Compound  Case  Method  Remark  Result
OH-terminated amorphous HfO2 (6.7 OH nm⁻²)  reaction PH2(tBu) → C4H10P* + H* (by P-H scission, with the H going to the surface's O; PH2(tBu) = (tert-butyl)phosphine), 1.19 nm² cell, gas at 10 Pa  transition-state theory on rev-vdW-DF2//r²SCAN+rVV10  this method missed its lab check on sticking probabilities; one patch of a glass that a learned potential made; other bonds change too  k_B T² d ln k/dT for the reaction from the adsorbed state at 250 °C 1.00 eV; decadic logarithm of the rate coefficient in s⁻¹ for reaction out of the adsorbed state at 250 °C 2.6; log10(k_−1/s⁻¹) for the reverse step at 250 °C 12.1; log10 of the gross forward rate per site in s⁻¹ at 250 °C, not corrected for the reverse reaction -2.7
pristine W(110)  reaction C5H14NSi* + NH3 → SiMe3(NMe2) + NH2* at a full inhibitor layer of (dimethylamino)trimethylsilane (bound by SiMe3(NMe2) → SiC5H14N* + ½ H2; 2.0 per nm²), 1.48 nm² cell, gas at 10 Pa  transition-state theory on rev-vdW-DF2//r²SCAN+rVV10  r2SCAN+rVV10 missed its lab check on layers' densities and losses; includes a rearrangement of the surface  k_B T² d ln k/dT for the reaction from the adsorbed state at 250 °C 0.98 eV; decadic logarithm of the rate coefficient in s⁻¹ for reaction out of the adsorbed state at 250 °C 2.6
OH-terminated amorphous Ta2O5 (4.7 OH nm⁻²)  reaction Ru(tmm)(CO)3 → Ru(tmm)(CO)2* + CO (Ru(tmm)(CO)3 = tricarbonyl(trimethylenemethane)ruthenium) at a full inhibitor layer of acetylacetone (enol) (bound by Hacac + OH* → C5H7O2* + H2O; 3.1 per nm²), 1.27 nm² cell, gas at 10 Pa  transition-state theory on optB88-vdW//r²SCAN+rVV10  not checked against measurements; an unconfirmed saddle; one patch of a glass that a learned potential made; the slab has a lower form; with estimated vibrations  k_B T² d ln k/dT for the reaction from the adsorbed state at 250 °C 1.89 eV; decadic logarithm of the rate coefficient in s⁻¹ for reaction out of the adsorbed state at 250 °C -5.4; log10(k_−1/s⁻¹) for the reverse step at 250 °C 8.7; log10 of the probability of reaction per gas-surface collision at 250 °C -15.5
pristine Ru(0001)  reaction RuO4 → RuO3* + O* at a full inhibitor layer of pivalic acid (bound by tBuCOOH → C5H9O2* + ½ H2; 3.8 per nm²), 1.57 nm² cell, gas at 10 Pa  transition-state theory on optB88-vdW//r²SCAN+rVV10  not checked against measurements; from a constrained structure, not a true saddle; its electronic state is in doubt; the inhibitors move aside, over an unknown barrier; with estimated vibrations  k_B T² d ln k/dT for the reaction from the adsorbed state at 250 °C 0.08 eV; decadic logarithm of the rate coefficient in s⁻¹ for reaction out of the adsorbed state at 250 °C 12.4; log10(k_−1/s⁻¹) for the reverse step at 250 °C 4.9; log10 of the probability of reaction per gas-surface collision at 250 °C 0.0